formula & case & theory & remark & E$_{seg}$ at the most favorable segregation site, relative to a substitutional site in bulk Cu (negative if bound) [eV] \\
\hline
Co at the Σ19 (331) symmetric tilt boundary about the [1$\bar{1}$0] axis in fcc Cu & solute coverage of one atom per 1.11 nm² & RPBE & the same calculation in r2SCAN missed its lab check & 0.02 \\